DFT results

* Li2H6PtO6 (P-3), (0001) in-plane biaxial strain of -2.25%: rVV10 lowest optical phonon at the zone centre (negative if imaginary) 165.5 cm⁻¹
* Ga2Te5 (I4/m), +1.2% [001]/[110] shear strain: DFT-LDA energy relative to the unstrained cell 0.251 meV/atom, shear stress 0.222 GPa
* FePd3Al4 (P4/mmm): SevenNet-0 (machine-learned potential) shear modulus (Hill average) 35.39 GPa, Young's modulus (Hill average) 98.31 GPa, elastic constant C11 174.2 GPa, elastic constant C12 129.4 GPa, elastic constant C13 136.3 GPa, elastic constant C33 176.4 GPa
* In5Al3Sb8 (Cm): DFT (r2SCAN) formation energy -0.24 eV per atom